Simulation summary

DFT (PBEsol) predicts that Sr3CaZn2N4 (Amm2, #38) (remark: doubtful) has a hole effective mass m_h* harmonically averaged over directions of 0.764 m_0.
DFT (PBEsol) predicts that fluorite CdF2 (Fm-3m) has a hole effective mass m_h* harmonically averaged over directions of 2.797 m_0.
DFT (PBEsol) predicts that c-boron nitride ((110)-plane biaxial strain: +1%) has a hole effective mass m_h* harmonically averaged over directions of 0.519 m_0, a strain-induced change in total energy of 3.489 meV per atom and an average in-plane stress (tensile positive) of 9.866 GPa.
Measurements on unstrained SiC (3C, F-43m) find a hole mass of 0.45 m_e. SCAN predicts that 3C-SiC (F-43m) (+2% biaxial strain in the (110) plane) has a hole effective mass m_h* harmonically averaged over directions of 0.476 m_0, a strain-induced change in total energy of 13.81 meV per atom and an average in-plane stress (tensile positive) of 11.07 GPa.
DFT (PBEsol) predicts that ScBr3 (scandium bromide) (Pm-3m, #221) (remark: doubtful) has a hole effective mass m_h* harmonically averaged over directions of 1.259 m_0.
GLLB-SC gives cristobalite-type BPO4 (I-4) (+2% biaxial strain in the (100) plane) a hole effective mass m_h* harmonically averaged over directions of 3.689 m_0.
LDA (VWN) gives O3-sodium cobalt oxide ((0001)-plane biaxial strain: -0.5%) (remark: doubtful) a hole effective mass m_h* harmonically averaged over directions of 3.672 m_0.
AM05 predicts that CdSb2O6 (P-31m) (on the lattice of PbSb2O6) (remark: doubtful) has a hole effective mass m_h* harmonically averaged over directions of 5.296 m_0.
Measurements on CaO (B1, Fm-3m) at ambient pressure find a shear modulus of 80.59 GPa. Measurements on CaO (Fm-3m) at ambient pressure find a Young's modulus of 181 GPa (polycrystal, 273 K). Measurements on CaO (NaCl type, Fm-3m) at ambient pressure find a C12 of 59 GPa (single crystal, 298 K). Measurements on CaO (cubic, Fm-3m) at ambient pressure find a C11 of 224 GPa. DFT (PBEsol) gives rock-salt CaO (Fm-3m) (at 16 GPa) a hole effective mass m_h* harmonically averaged over directions of 0.788 m_0, a polycrystalline shear modulus in the Voigt-Reuss-Hill approximation of 100.2 GPa, a Young's modulus (Voigt–Reuss–Hill average) of 254.1 GPa, a c11 of 380.3 GPa and a c12 of 83.48 GPa.
Measurements on unstrained InP (F-43m) find a hole mass of 0.4 m_e (298 K). DFT (PBE) predicts that zincblende indium phosphide (uniaxial strain ∥ [001]: -2.25%) has a hole effective mass m_h* harmonically averaged over directions of 0.121 m_0.
r2SCAN meta-GGA gives AlBN2 (P-4m2, #115) (+3% shear, axes [001] and [100]) (remark: doubtful) a hole effective mass m_h* harmonically averaged over directions of 1.323 m_0.
DFT-LDA predicts that B2NP (P3m1, #156) ((0001)-plane biaxial strain: +0.75%) has a hole effective mass m_h* harmonically averaged over directions of 0.333 m_0.